First-principles data

Within ωB97M-V//ωB97X-D3(BJ), the gas-phase dissociation FeCpH(CO)⁺ (rearranged) → FeCp(CO) + H⁺ (remark: not checked against measurements) is found to have a dissociation energy (T = 0 K) of 8.84 eV.
the gas-phase dissociation GeCl3(SMe)⁻ → GeCl2(SMe) + Cl⁻ was studied in ωB97M-V//ωB97X-D3(BJ) (remark: not checked against measurements), where its dissociation energy (T = 0 K) equals 1.82 eV.
Within ωB97M-V//ωB97X-D3(BJ), CrOBr⁺ → O⁺ + CrBr in the gas phase (remark: not checked against measurements; a ground state's spin is unsure) is found to have a dissociation energy (T = 0 K) of 9.18 eV.
Within ωB97M-V//ωB97X-D3(BJ), the POBr⁺ + O dissociation pathway of isolated PO2Br⁺ (remark: not checked against measurements) is found to have a dissociation energy (T = 0 K) of 3.73 eV.
Within ωB97M-V//ωB97X-D3(BJ), the gas-phase reaction GeF2Cl2⁻ → GeF2Cl⁻ + Cl (remark: not checked against measurements) is found to have a dissociation energy (T = 0 K) of 1.95 eV.
the WOCl⁺ + Cl dissociation pathway of isolated WOCl2⁺ was studied in ωB97M-V//ωB97X-D3(BJ) (remark: not checked against measurements), where its dissociation energy (T = 0 K) equals 4.42 eV.
the gas-phase dissociation V(NEtMe)⁺ (rearranged) → V⁺ + NEtMe was studied in ωB97M-V//ωB97X-D3(BJ) (remark: not checked against measurements; unsure, as CCSD(T) disagrees), where its dissociation energy (T = 0 K) equals 3.61 eV.
the gas-phase dissociation AlMe(NH2)2⁺ → Al(NH2)2 + CH3⁺ was studied in ωB97M-V//ωB97X-D3(BJ) (remark: not checked against measurements), where its dissociation energy (T = 0 K) equals 4.55 eV.